Simulation summary

the reaction CH3C(O)CHCC* → CH2C(O)CHCC* + H* on Si-terminated CoSi2(111)
functional: harmonic transition-state theory on rev-vdW-DF2
remark: this method missed its lab check on barriers
log10 of the backward rate constant in s⁻¹ (300 °C, per site at unit coverages): 6.8

SiCl<sub>3</sub>OCH(CH<sub>3</sub>)<sub>2</sub>(ads) on TiSi<sub>2</sub>(021) (C49 structure, Si termination, a < c < b)
functional: detailed balance with unit sticking on rev-vdW-DF2
remark: this method missed its lab check on binding energies
log10 of the desorption rate constant in s⁻¹ (200 °C): 11.9
log10 of the desorption rate constant in s⁻¹ (300 °C): 12.7
log10 of the desorption rate constant in s⁻¹ (400 °C): 13.3